DFT results

ordered Sn0.25Si0.75 (Cm)
functional: SevenNet-0 (machine-learned potential)
atomic volume: 23.4 Å3/atom